Relaxed structures from a DFT study of CH3O adsorbed on Rh(111) precovered with 1.3 hfac per nm²

They can include metastable forms and reference structures, such as a clean host or a free molecule. Learned potentials proposed many of the starting structures, and made any amorphous part.

A slab (C11F12H5O5Rh100), relaxed in rev-vdW-DF2 with the first 50 atoms held:
133
Lattice="13.4753 0 0 -6.7377 11.67 0 0 0 25" pbc="T T F"
Rh 0 1.556 6
Rh 2.695 1.556 6
Rh 5.39 1.556 6
Rh 8.085 1.556 6
Rh 10.78 1.556 6
Rh -1.347 3.89 6
Rh 1.348 3.89 6
Rh 4.043 3.89 6
Rh 6.738 3.89 6
Rh 9.433 3.89 6
Rh -2.695 6.224 6
Rh 0 6.224 6
Rh 2.695 6.224 6
Rh 5.39 6.224 6
Rh 8.085 6.224 6
Rh -4.043 8.558 6
Rh -1.347 8.558 6
Rh 1.348 8.558 6
Rh 4.043 8.558 6
Rh 6.738 8.558 6
Rh -5.39 10.892 6
Rh -2.695 10.892 6
Rh 0 10.892 6
Rh 2.695 10.892 6
Rh 5.39 10.892 6
Rh 1.348 0.778 8.2
Rh 4.043 0.778 8.2
Rh 6.738 0.778 8.2
Rh 9.433 0.778 8.2
Rh 12.128 0.778 8.2
Rh 0 3.112 8.2
Rh 2.695 3.112 8.2
Rh 5.39 3.112 8.2
Rh 8.085 3.112 8.2
Rh 10.78 3.112 8.2
Rh -1.347 5.446 8.2
Rh 1.348 5.446 8.2
Rh 4.043 5.446 8.2
Rh 6.738 5.446 8.2
Rh 9.433 5.446 8.2
Rh -2.695 7.78 8.2
Rh 0 7.78 8.2
Rh 2.695 7.78 8.2
Rh 5.39 7.78 8.2
Rh 8.085 7.78 8.2
Rh -4.043 10.114 8.2
Rh -1.347 10.114 8.2
Rh 1.348 10.114 8.2
Rh 4.043 10.114 8.2
Rh 6.738 10.114 8.2
Rh 1.342 2.334 10.347
Rh 4.049 2.333 10.345
Rh -2.69 4.664 10.346
Rh 2.693 4.671 10.348
Rh -1.345 7.003 10.347
Rh 9.425 7.003 10.347
Rh 6.729 11.664 10.348
Rh 2.662 0.01 10.433
Rh 5.39 0.003 10.354
Rh 8.098 0.002 10.377
Rh 6.762 2.318 10.39
Rh 9.433 2.324 10.361
Rh 12.122 2.327 10.354
Rh -0.008 4.644 10.434
Rh 5.377 4.663 10.422
Rh 8.096 4.652 10.387
Rh 1.353 7.006 10.351
Rh 4.043 7.007 10.371
Rh 6.713 6.983 10.37
Rh -2.701 9.346 10.352
Rh 0.012 9.344 10.354
Rh 2.719 9.335 10.424
Rh 5.387 9.329 10.363
Rh 8.081 9.336 10.352
Rh 4.035 11.644 10.4
Rh 5.409 1.541 12.521
Rh 0.002 1.585 12.503
Rh 6.747 3.886 12.523
Rh 2.66 6.25 12.511
Rh 8.096 6.248 12.516
Rh -2.691 6.286 12.506
Rh -0.009 6.251 12.524
Rh -4.019 8.562 12.513
Rh -1.343 8.574 12.521
Rh 1.32 8.557 12.525
Rh -2.707 10.894 12.524
Rh -0.034 10.883 12.517
Rh 5.404 10.956 12.538
Rh 2.706 1.543 12.559
Rh 10.804 1.565 12.552
Rh -1.374 3.921 12.601
Rh 1.308 3.918 12.569
Rh 4.062 3.892 12.552
Rh 9.433 3.98 12.552
Rh 5.394 6.215 12.591
Rh 6.78 8.539 12.551
Rh -5.411 10.903 12.606
Rh 2.696 10.899 12.577
Rh 4.061 8.552 12.748
Rh 8.098 1.577 12.77
O 2.706 3.106 13.995
O 10.682 3.648 14.246
O 6.645 10.612 14.253
C 10.484 2.28 14.472
C 6.433 9.249 14.469
O 5.06 6.508 14.575
O 2.405 11.208 14.57
C 9.028 1.983 14.68
C 4.973 8.962 14.664
C 8.47 0.663 14.76
C 4.406 7.645 14.757
H 4.404 9.773 15.135
H 8.469 2.785 15.179
F -0.747 2.11 15.329
F 2.432 6.392 15.294
F -0.212 11.052 15.337
C 2.778 3.013 15.431
F -4.832 9.196 15.399
C 11.421 1.834 15.607
C 7.371 8.759 15.586
C 7.259 0.469 15.685
F 6.423 1.54 15.704
H 3.668 2.426 15.701
F 7.413 7.418 15.697
C 3.186 7.469 15.673
F 2.372 8.54 15.707
H 1.868 2.515 15.796
H 2.852 4.027 15.846
F 11.333 0.521 15.884
F 11.117 2.51 16.745
F 6.956 9.254 16.782
F 3.603 7.223 16.936
F 7.689 0.271 16.952

A slab (C11F12H5O5Rh100), relaxed in rev-vdW-DF2 with the first 50 atoms held:
133
Lattice="13.4753 0 0 -6.7377 11.67 0 0 0 25" pbc="T T F"
Rh 0 1.556 6
Rh 2.695 1.556 6
Rh 5.39 1.556 6
Rh 8.085 1.556 6
Rh 10.78 1.556 6
Rh -1.347 3.89 6
Rh 1.348 3.89 6
Rh 4.043 3.89 6
Rh 6.738 3.89 6
Rh 9.433 3.89 6
Rh -2.695 6.224 6
Rh 0 6.224 6
Rh 2.695 6.224 6
Rh 5.39 6.224 6
Rh 8.085 6.224 6
Rh -4.043 8.558 6
Rh -1.347 8.558 6
Rh 1.348 8.558 6
Rh 4.043 8.558 6
Rh 6.738 8.558 6
Rh -5.39 10.892 6
Rh -2.695 10.892 6
Rh 0 10.892 6
Rh 2.695 10.892 6
Rh 5.39 10.892 6
Rh 1.348 0.778 8.2
Rh 4.043 0.778 8.2
Rh 6.738 0.778 8.2
Rh 9.433 0.778 8.2
Rh 12.128 0.778 8.2
Rh 0 3.112 8.2
Rh 2.695 3.112 8.2
Rh 5.39 3.112 8.2
Rh 8.085 3.112 8.2
Rh 10.78 3.112 8.2
Rh -1.347 5.446 8.2
Rh 1.348 5.446 8.2
Rh 4.043 5.446 8.2
Rh 6.738 5.446 8.2
Rh 9.433 5.446 8.2
Rh -2.695 7.78 8.2
Rh 0 7.78 8.2
Rh 2.695 7.78 8.2
Rh 5.39 7.78 8.2
Rh 8.085 7.78 8.2
Rh -4.043 10.114 8.2
Rh -1.347 10.114 8.2
Rh 1.348 10.114 8.2
Rh 4.043 10.114 8.2
Rh 6.738 10.114 8.2
Rh 5.386 0 10.34
Rh 1.355 2.331 10.345
Rh -0.004 4.671 10.349
Rh 2.702 4.668 10.35
Rh -1.349 7.002 10.349
Rh -2.703 9.331 10.347
Rh -1.33 2.32 10.385
Rh 4.034 2.31 10.432
Rh 6.729 2.334 10.362
Rh 9.439 2.341 10.377
Rh 5.397 4.671 10.353
Rh 8.088 4.673 10.371
Rh 10.763 4.658 10.366
Rh 1.344 7.014 10.356
Rh 4.056 7.01 10.357
Rh 6.762 6.999 10.424
Rh 9.429 6.996 10.362
Rh -0.031 9.344 10.428
Rh 2.694 9.34 10.356
Rh 5.401 9.337 10.377
Rh 8.076 9.31 10.4
Rh -4.048 11.662 10.354
Rh 1.348 11.665 10.36
Rh 4.068 11.654 10.39
Rh 6.738 11.659 10.36
Rh 0.002 1.645 12.549
Rh 8.124 1.57 12.498
Rh 10.793 1.557 12.518
Rh -1.338 3.913 12.514
Rh 4.043 3.907 12.526
Rh 6.709 3.893 12.515
Rh 1.357 3.95 12.508
Rh -2.652 6.206 12.547
Rh 0.026 6.233 12.515
Rh 2.702 6.239 12.522
Rh 5.366 6.218 12.527
Rh -4.032 8.619 12.537
Rh 1.334 8.573 12.527
Rh 4.006 8.551 12.519
Rh -2.705 10.914 12.493
Rh 2.697 10.893 12.525
Rh 5.383 1.544 12.594
Rh 2.661 1.588 12.596
Rh 9.443 3.885 12.585
Rh -1.371 8.559 12.601
Rh 6.735 8.563 12.577
Rh -5.374 10.9 12.551
Rh -0.003 10.918 12.589
Rh 8.101 6.212 12.747
Rh 5.393 10.911 12.765
O 5.998 0.336 14.201
O 1.234 1.307 14.248
O -2.789 8.277 14.249
C -2.999 6.915 14.467
C -5.703 11.611 14.474
O 9.114 4.169 14.572
O 6.432 8.868 14.568
C 9.019 6.622 14.664
C 6.317 11.314 14.68
C 8.458 5.303 14.759
C 5.76 9.993 14.759
H 7.698 1.373 14.917
H 8.447 7.432 15.135
H 12.494 0.445 15.177
C 6.826 0.784 15.279
F 6.495 4.039 15.306
F 3.815 8.71 15.327
F -3.462 11.435 15.322
F -0.786 6.868 15.393
C -2.057 6.426 15.582
C -4.763 11.161 15.605
F -2.01 5.085 15.69
C 7.239 5.122 15.677
F 6.418 6.189 15.705
C 4.545 9.799 15.68
F 3.709 10.867 15.696
H 0.455 11.575 15.83
H 6.221 1.423 15.94
F -4.855 9.847 15.88
F 1.671 0.165 16.745
F -2.471 6.917 16.779
F 7.661 4.89 16.942
F 4.971 9.599 16.947

A slab (C11F12H5O5Rh100), relaxed in rev-vdW-DF2 with the first 50 atoms held:
133
Lattice="13.4753 0 0 -6.7377 11.67 0 0 0 25" pbc="T T F"
Rh 0 1.556 6
Rh 2.695 1.556 6
Rh 5.39 1.556 6
Rh 8.085 1.556 6
Rh 10.78 1.556 6
Rh -1.347 3.89 6
Rh 1.348 3.89 6
Rh 4.043 3.89 6
Rh 6.738 3.89 6
Rh 9.433 3.89 6
Rh -2.695 6.224 6
Rh 0 6.224 6
Rh 2.695 6.224 6
Rh 5.39 6.224 6
Rh 8.085 6.224 6
Rh -4.043 8.558 6
Rh -1.347 8.558 6
Rh 1.348 8.558 6
Rh 4.043 8.558 6
Rh 6.738 8.558 6
Rh -5.39 10.892 6
Rh -2.695 10.892 6
Rh 0 10.892 6
Rh 2.695 10.892 6
Rh 5.39 10.892 6
Rh 1.348 0.778 8.2
Rh 4.043 0.778 8.2
Rh 6.738 0.778 8.2
Rh 9.433 0.778 8.2
Rh 12.128 0.778 8.2
Rh 0 3.112 8.2
Rh 2.695 3.112 8.2
Rh 5.39 3.112 8.2
Rh 8.085 3.112 8.2
Rh 10.78 3.112 8.2
Rh -1.347 5.446 8.2
Rh 1.348 5.446 8.2
Rh 4.043 5.446 8.2
Rh 6.738 5.446 8.2
Rh 9.433 5.446 8.2
Rh -2.695 7.78 8.2
Rh 0 7.78 8.2
Rh 2.695 7.78 8.2
Rh 5.39 7.78 8.2
Rh 8.085 7.78 8.2
Rh -4.043 10.114 8.2
Rh -1.347 10.114 8.2
Rh 1.348 10.114 8.2
Rh 4.043 10.114 8.2
Rh 6.738 10.114 8.2
Rh 6.729 2.324 10.347
Rh 4.04 7.003 10.345
Rh -2.688 9.336 10.346
Rh 5.386 9.342 10.347
Rh 8.084 9.335 10.337
Rh 2.698 0.019 10.373
Rh 1.358 2.341 10.374
Rh 4.053 2.31 10.412
Rh 9.417 2.321 10.38
Rh 12.128 2.327 10.355
Rh -2.686 4.671 10.351
Rh 0.031 4.652 10.392
Rh 2.697 4.66 10.362
Rh 5.386 4.659 10.35
Rh 8.083 4.672 10.354
Rh -4.046 7.025 10.392
Rh -1.333 6.997 10.359
Rh 1.365 7.002 10.411
Rh 6.707 6.987 10.393
Rh 0.023 9.323 10.373
Rh 2.692 9.344 10.369
Rh -1.368 11.65 10.397
Rh -6.72 11.666 10.388
Rh 1.345 11.661 10.361
Rh 4.021 11.662 10.39
Rh -0.029 1.555 12.518
Rh 8.099 1.643 12.539
Rh 10.775 1.582 12.522
Rh -1.356 3.904 12.531
Rh 6.765 3.94 12.509
Rh 9.457 3.919 12.522
Rh -2.698 6.226 12.528
Rh -0.013 6.214 12.525
Rh 8.081 6.234 12.526
Rh 2.702 6.291 12.537
Rh -1.339 8.536 12.524
Rh 4.072 8.604 12.498
Rh 6.714 8.558 12.511
Rh -5.432 10.896 12.544
Rh 5.399 10.909 12.521
Rh 2.706 1.577 12.575
Rh 5.435 1.567 12.592
Rh 4.085 3.887 12.552
Rh 5.371 6.24 12.597
Rh -4.047 8.523 12.561
Rh 1.333 8.569 12.59
Rh -2.691 10.883 12.55
Rh -0.031 10.873 12.558
Rh 2.689 10.914 12.742
Rh 1.357 3.901 12.765
O -4.127 10.099 13.989
O 6.882 1.3 14.247
O 3.941 5.961 14.239
C 3.746 4.598 14.473
C 0.342 11.606 14.467
O 2.396 1.847 14.568
O 1.691 8.862 14.574
C 2.291 4.297 14.678
C 1.798 11.31 14.663
C 1.733 2.976 14.765
C 2.355 9.991 14.757
H 9.095 0.443 15.159
H 1.731 5.099 15.175
F -0.218 1.701 15.334
F 5.983 4.465 15.342
F 4.325 8.736 15.301
C -4.338 10.095 15.416
F 4.924 0.012 15.5
C 4.685 4.147 15.604
H -5.288 9.58 15.624
C -0.579 11.139 15.607
C 0.522 2.786 15.691
F -0.304 3.856 15.724
F -0.725 9.796 15.662
C 3.582 9.813 15.666
F 4.401 10.893 15.677
F 4.625 2.829 15.845
H -4.38 11.137 15.761
H -3.502 9.566 15.891
F 4.351 4.791 16.755
F -0.072 11.535 16.805
F 3.171 9.602 16.937
F 0.957 2.567 16.955

A slab (C11F12H5O5Rh100), relaxed in rev-vdW-DF2 with the first 50 atoms held:
133
Lattice="13.4753 0 0 -6.7377 11.67 0 0 0 25" pbc="T T F"
Rh 0 1.556 6
Rh 2.695 1.556 6
Rh 5.39 1.556 6
Rh 8.085 1.556 6
Rh 10.78 1.556 6
Rh -1.347 3.89 6
Rh 1.348 3.89 6
Rh 4.043 3.89 6
Rh 6.738 3.89 6
Rh 9.433 3.89 6
Rh -2.695 6.224 6
Rh 0 6.224 6
Rh 2.695 6.224 6
Rh 5.39 6.224 6
Rh 8.085 6.224 6
Rh -4.043 8.558 6
Rh -1.347 8.558 6
Rh 1.348 8.558 6
Rh 4.043 8.558 6
Rh 6.738 8.558 6
Rh -5.39 10.892 6
Rh -2.695 10.892 6
Rh 0 10.892 6
Rh 2.695 10.892 6
Rh 5.39 10.892 6
Rh 1.348 0.778 8.2
Rh 4.043 0.778 8.2
Rh 6.738 0.778 8.2
Rh 9.433 0.778 8.2
Rh 12.128 0.778 8.2
Rh 0 3.112 8.2
Rh 2.695 3.112 8.2
Rh 5.39 3.112 8.2
Rh 8.085 3.112 8.2
Rh 10.78 3.112 8.2
Rh -1.347 5.446 8.2
Rh 1.348 5.446 8.2
Rh 4.043 5.446 8.2
Rh 6.738 5.446 8.2
Rh 9.433 5.446 8.2
Rh -2.695 7.78 8.2
Rh 0 7.78 8.2
Rh 2.695 7.78 8.2
Rh 5.39 7.78 8.2
Rh 8.085 7.78 8.2
Rh -4.043 10.114 8.2
Rh -1.347 10.114 8.2
Rh 1.348 10.114 8.2
Rh 4.043 10.114 8.2
Rh 6.738 10.114 8.2
Rh 2.7 0.009 10.349
Rh 9.446 2.329 10.346
Rh 5.385 4.665 10.349
Rh -1.343 7.005 10.349
Rh -5.388 9.337 10.34
Rh -2.689 9.34 10.349
Rh 5.387 9.339 10.35
Rh 0.018 0.007 10.416
Rh 1.343 2.338 10.372
Rh 4.051 2.331 10.359
Rh 6.758 2.316 10.386
Rh 12.127 2.304 10.411
Rh -2.69 4.668 10.353
Rh 0.002 4.659 10.357
Rh 2.667 4.654 10.393
Rh 8.095 4.672 10.356
Rh -4.014 7.014 10.437
Rh 1.333 7 10.409
Rh 4.03 6.995 10.355
Rh 6.743 7 10.352
Rh 0.003 9.343 10.373
Rh 2.675 9.322 10.366
Rh -1.339 11.644 10.437
Rh 1.346 11.66 10.364
Rh 4.046 11.666 10.351
Rh 2.726 1.59 12.507
Rh 5.404 1.582 12.528
Rh -1.384 3.885 12.549
Rh 4.059 3.909 12.526
Rh 6.719 3.922 12.525
Rh 9.41 3.937 12.508
Rh 2.711 6.223 12.525
Rh 5.393 6.223 12.528
Rh 8.077 6.231 12.531
Rh -0.004 6.288 12.534
Rh 6.701 8.532 12.511
Rh -1.358 8.592 12.504
Rh 4.057 8.554 12.52
Rh -5.406 10.897 12.539
Rh 2.741 10.874 12.546
Rh 5.402 10.865 12.516
Rh -0.011 1.548 12.587
Rh 8.088 1.644 12.552
Rh 10.745 1.566 12.585
Rh -2.674 6.249 12.601
Rh -4.065 8.552 12.564
Rh 1.373 8.569 12.58
Rh -2.682 10.924 12.559
Rh 1.338 3.905 12.754
Rh 0.026 10.92 12.776
O -4.182 10.088 14.026
O 9.355 1.293 14.245
O -1.251 5.953 14.244
C -1.046 4.59 14.47
C 2.429 11.596 14.462
O 0.347 1.848 14.568
O 1.058 8.846 14.566
C 0.413 4.303 14.67
C 0.979 11.297 14.682
C 0.991 2.99 14.756
C 0.415 9.982 14.773
H 7.165 0.429 15.188
H 0.965 5.113 15.163
F 2.972 1.755 15.314
F 10.195 4.426 15.34
F -1.571 8.76 15.309
F 4.669 11.508 15.329
C -4.584 10.01 15.409
H 7.877 9.586 15.462
C -1.979 4.121 15.598
C 3.389 11.118 15.566
C 2.208 2.826 15.677
F 3.014 3.91 15.706
C -0.787 9.8 15.705
F 3.392 9.779 15.716
F 11.572 2.802 15.831
F -1.573 10.901 15.787
H -4.577 11.024 15.832
H -3.877 9.365 15.946
F -1.652 4.761 16.753
F 3.026 11.661 16.758
F 1.789 2.594 16.942
F -0.357 9.516 16.954
